At the r2SCAN level, an O atom (bonded to 2 In, 1 Ga and 1 Zn; 3.37 Å from the defect) at an O vacancy with one H 4.3 Å away (charge +1; as H on metal; the missing O was bonded to 2 In and 1 Ga; the metals nearest to the vacant site are Ga at 1.9 Å, In at 2.4 Å, In at 2.9 Å, Zn at 3.3 Å and Zn at 4.0 Å) in low-density a-InGaZnO4 (ρ = 4.75 g/cm³) (remark: not checked against measurements; a learned potential made the glass; without the cell's charged background, about 0.2 eV higher per unit of positive charge; with the core hole its sign may differ) shows an initial-state O 1s binding-energy shift (relative to its element's mean in the defect-free film) of 0.00 eV and an initial-state O 1s binding-energy shift (relative to the same atom without the defect) of -0.28 eV.

At the HSE06 on r2SCAN geometries level, interstitial N at the ⟨a+c⟩ mixed TD in GaN (P63mc) (1/3⟨11-23⟩(1-100) slip system, dislocation line along [0001], lowest-energy core configuration found, 1 defect per 10.4 Å of dislocation length) (remark: not checked against measurements; the charge correction is unsure) shows a transition level above the bulk valence band (+3/0, at the core) of 1.61 eV and a transition level above the bulk valence band (0/-1, at the core) of 1.97 eV.

At the r2SCAN+rVV10 on rev-vdW-DF2 geometries level, an ordered monolayer of the phosphonic acid C11H25O4P (R-PO(OH)2 → RPO3H* + ½ H2, R = 11-hydroxyundecyl) on clean Ni(111) (4.81 molecules/nm², 1 per cell) (remark: not checked against measurements) shows a reaction energy per molecule (from the uncoated surface and the gas, negative if favourable) of -2.81 eV and a work function of the uncoated surface of 5.02 eV.

According to HISS + transition-state theory with r2SCAN prefactors, H at an interstitial site in amorphous Ga-Zn oxide (Ga:Zn = 2:1 at. ratio) (number of atoms: 168, sample index: 7) (remark: a learned potential made the glass; the activation energy is too high, to judge by measurements) has a log10 of the defect's diffusivity in cm²/s (at 100 °C, Fermi level at the conduction band minimum, with trapping at charge -1) of -21.0, a log10 of the defect's diffusivity in cm²/s (at 200 °C, Fermi level at the conduction band minimum, with trapping at charge -1) of -17.1, a log10 of the defect's diffusivity in cm²/s (at 300 °C, Fermi level at the conduction band minimum, with trapping at charge -1) of -14.5 and a log10 of the defect's diffusivity in cm²/s (at 400 °C, Fermi level at the conduction band minimum, with trapping at charge -1) of -12.7.

According to rev-vdW-DF2, Sn_Mo defect 2.4 Å beneath the Si-terminated hexagonal MoSi2(10-11) surface (remark: metastable, as a structure with a displaced host atom lies over 1 eV lower) has a height of Sn above the clean surface's top atoms of -2.27 Å, a displacement of Sn from the lattice site of 0.23 Å, a distance from Sn to the nearest Si of 2.69 Å, a distance from Sn to the nearest Mo of 3.04 Å, a Bader charge of Sn of 0.29 e and a largest displacement of a host atom of 0.49 Å.

According to B3LYP-D4/C-PCM, the third transition state (TS3) in the aqueous cleavage of the Si-Si bond of Si(SiH3)2(OH)-SiH3, a cluster model of silicon, by OH⁻ (4 further explicit waters, etchant at 1 mol/L, associative path; at this point: H transfer) has a Si-Si distance (bond to the leaving group) of 3.985 Å and a magnitude of the imaginary frequency of 1037 cm-1.

At the HSE06 at r2SCAN's lattice level, a defect pair of a substitutional S atom and a substitutional S atom in cubic diamond (C) (q = -1, point group Cs) shows a mean distance from S to 2 C neighbours (for the defect's S) of 1.653 Å.

At the PBEsol level, O substituting for N at the Σ3 (111)[1-10] symmetric tilt grain boundary in rock-salt TiN (1 solute atom per 0.70 nm²) (remark: not checked against measurements; the fracture surfaces are metastable) shows a Rice-Wang change in the work of separation per solute atom (negative if embrittling) (solute at its most stable site on either fracture surface) of -2.37 eV.

At the HSE06 on r2SCAN geometries level, β-Ga2O3 (C2/m) with substitutional Se_O at a concentration of 3.2×10²¹ cm⁻³ (5.56% of O sites) (neutral dopant superlattice, 3 Ga nearest neighbors, 1 of them tetrahedrally coordinated, lattice fixed at the undoped r2SCAN value, without SOC) (remark: not checked against measurements; the valence band edge is ill-defined) shows a shift on doping of the lowest level into which the valence band edge splits of -0.215 eV, a spectral weight of the lowest level into which the valence band edge splits of 62 %, a shift on doping of the second-lowest level into which the valence band edge splits of 1.291 eV and a spectral weight of the second-lowest level into which the valence band edge splits of 21 %.

According to PBEsol on r2SCAN+rVV10 geometries, a ferroelectric Pca2_1 Hf0.5Zr0.5O2(001) film sandwiched between W(110) electrodes under short-circuit conditions (8 cation planes thick, ordered alloy, bcc W strained to fit the film, abrupt single-domain model, polarization counted from cubic fluorite, with Zr in place of all the outermost cations at its top interface, at the top electrode) (remark: the same calculation in r2SCAN+rVV10 missed its lab check; includes any change in the interface's bonding) has a change in the electron barrier on polarization switching (pointing away from the electrode minus toward it) of -0.47 eV.

According to DD-RSH-CAM, a substitutional Cl impurity at the Sb site in Al8SbAs7 (F-43m) (alloy with an ordered atomic arrangement) (remark: a charge may not be stable) has a transition level above valence band (+2/+1) of 1.34 eV, a transition level below conduction band (+2/+1) of 0.44 eV, a transition level above valence band (+1/0) of 1.45 eV and a transition level below conduction band (+1/0) of 0.34 eV.

At the ωB97M-V/SMD//B3LYP-D4 with no outer waters level, the aqueous conversion of [Ce(C2H3O2)2(OH)(H2O)3] (distorted dodecahedral, doublet, ligand bound by 4 carboxyl O) to [Ce(C2H3O2)2(OH)(H2O)3] (pentagonal bipyramidal, doublet, ligand bound by 3 carboxyl O) (ligand, in any protonation state: acetate) (remark: not checked against measurements) shows a standard Gibbs energy change at 25 °C of 5.7 kJ/mol.

According to RPBE on r2SCAN geometries, vacancy-mediated Rh diffusion in TiSi2 (Cmcm) (on the Si site, paired with a V_Si, axes a < c < b, rich limits from the pure elements or spontaneous vacancy formation, competing phases ignored) (remark: the same calculation in r2SCAN missed its lab check; diffusion in real samples may be far faster) has an activation energy of diffusion with equilibrium vacancies (Ti-rich) of 1.30 eV and an activation energy of diffusion with equilibrium vacancies (Si-rich) of 1.99 eV.

At the HSE06-D3(BJ)//r2SCAN+rVV10 level, the reaction Si-H* + Al2Me6 → Si-Al2Me5* + CH4 (ligand exchange on a hydrogen-ended surface) on Si(100)-(2×1):H (one H per dimer atom) (1.18 nm² supercell) (remark: its k-points omit Γ, so the gap may be too wide) shows a calculated gap of the thin slab with its surface states (before the step) of 2.12 eV, a highest occupied level of the slab (before the step, relative to vacuum) of -5.50 eV, a lowest unoccupied level of the slab (before the step, relative to vacuum) of -3.38 eV, a calculated gap of the thin slab with its surface states (at the transition state) of 2.11 eV, a calculated gap of the thin slab with its surface states (after the step, with any gaseous product gone) of 2.13 eV and a highest occupied level of the slab (after the step, with any gaseous product gone, relative to vacuum) of -5.18 eV.

At the r2SCAN level, V migration by the vacancy mechanism in W2C (P-31m) (on W's site, paired with a vacancy of W) (remark: this method missed its lab check) shows an activation energy of diffusion at a fixed vacancy concentration of 2.58 eV.

According to r2SCAN, an O atom (bonded to 3 Ga; 3.26 Å from the defect) at an O vacancy (charge +2; the missing O was bonded to 2 Ga and 1 Zn; nearest metals Ga at 1.8 Å, Zn at 2.4 Å, Ga at 2.5 Å, Ga at 3.2 Å and Ga at 3.5 Å) in a-GaZnO (Ga:Zn = 5:1) (remark: such values missed their lab check; a learned potential made the glass) has a quadrupole coupling C_Q of ¹⁷O of 5.31 MHz and a field-gradient asymmetry η of 0.40.

According to rev-vdW-DF2, the reaction Ni(Me-amd)2* → Ni(Me-amd)* + Me-amd* on Al/Ni-terminated NiAl(110) precovered with 2.4 Me-amd per nm² (1.64 nm² cell, Me-amd: N,N'-dimethylacetamidinate) (remark: the barrier may be far too high, as the path may not begin at the reactant's lowest pose; the saddle has no imaginary mode on a rigid slab) has a Ni-N distance in the transition state (breaking bond) of 2.34 Å, a net Bader charge on the adsorbate in the transition state of -1.69 e and a zero-point correction to the forward barrier of -0.03 eV.

At the r2SCAN molecular dynamics level, the recoil ejection of Mo from the surface of MoS2 monolayer with S partially exchanged for Cl (2.9 × 10¹⁴ cm⁻²) (kick along the outward normal to the Mo atom, which has 4 Mo-S and 2 Mo-Cl bonds to the surface and lies 1.90 Å below the highest atom, 1.40 nm² cell at 0 K, one trajectory after a recoil of 12.14 eV, the departing fragment being the kicked atoms with any ligands that hung on them, less any that have broken away) shows a magnetic moment within the departing fragment's atomic spheres (at 10.57 fs) of 0.03 μB, a magnetic moment within the departing fragment's atomic spheres (at 24.7 fs) of 1.92 μB, a magnetic moment within the departing fragment's atomic spheres (at 45.03 fs) of 2.77 μB, a magnetic moment within the departing fragment's atomic spheres (at 69.27 fs) of 3.31 μB, a magnetic moment within the departing fragment's atomic spheres (at 94.61 fs) of 3.10 μB and a magnetic moment within the departing fragment's atomic spheres (at 115.48 fs) of 2.75 μB.

According to r2SCAN molecular dynamics, a recoiling C atom in SiC (P63mc) (4H polytype, on one of the polytype's inequivalent sites, bonded to 4 Si, 192-atom cell at 0 K, kicked about 3° off [0001], 68° from pointing at a bonded neighbour, on a line that passes 0.2 Å from the Si atom 3.1 Å ahead, one trajectory after a recoil of 97.2 eV) has a time of the highest potential energy of 55.1 fs, a distance of the struck atom from its site (at the highest potential energy) of 2.91 Å, a closest C-C approach in the cell of 1.15 Å, a closest C-Si approach in the cell of 0.87 Å and a closest Si-Si approach in the cell of 1.64 Å.

At the r2SCAN with semicore states level, a Zn atom (bonded to 4 O at 1.91 to 2.03 Å) in a-InGaZnO (In:Ga:Zn = 1:2:1) (defect-free quenched configuration #6) (remark: such values missed their lab check; a learned potential made the glass) shows a quadrupole coupling C_Q of ⁶⁷Zn of 13.9 MHz.

According to r2SCAN on r2SCAN+rVV10 geometries, a surface Zn atom (bonded to 2 O, and to 2 Cl of the adsorbate; 1.3 Å above the adsorbate-free surface's top heavy atom) beside the adsorbed product of the step TiCl3* → TiCl2* + Cl* (earlier: TiCl4 dissociates at its bond to Cl) on bare (10-10) facet of hexagonal wurtzite ZnO (surface coverage 0.75 nm⁻²) (remark: the product may have lower forms) has a Bader charge of Zn (ground state) of 1.22 e and a Bader charge of Zn (with the core hole, counting its charge) of 1.76 e.

At the r2SCAN ΔSCF on r2SCAN+rVV10 geometries level, an In atom (bonded to 3 C, and to O of the surface) of intact adsorbed InMe3 on hydroxylated (001) surface of anatase TiO2 with 4.7 terminal OH groups per nm² (surface coverage 0.78 nm⁻²) (remark: its lab check passed, but had no case like this; the real surface's full reconstruction is left out; its calibration, in a metal, may not carry over) shows a core-level In 3d5/2 binding energy (from the vacuum level of the adsorbate-free surface, calibrated to one measured line) of 449.10 eV.

According to HSE06 on r2SCAN geometries, an O atom (bonded to 2 In and 2 Ga; to 1 In and 2 Ga without the defect; 3.60 Å from the defect) at interstitial H (charge +1; as a hydroxyl; nearest metals Ga at 2.5 Å, Ga at 2.6 Å, Ga at 2.6 Å, Zn at 2.7 Å and In at 2.8 Å) in a-InGaZnO (In:Ga:Zn = 2:3:1) (remark: such values missed their lab check; a learned potential made the glass; the sign means little, as η is near 1) has a quadrupole coupling C_Q of ¹⁷O of 2.83 MHz.

At the r2SCAN+rVV10 level, one Re atom on free-standing monolayer 1H-MoSe2 with one Se vacancy in the upper face (at the transition state for passing through) (remark: the top is a crossing of two electronic states) shows a deformation energy of the sheet of 0.58 eV.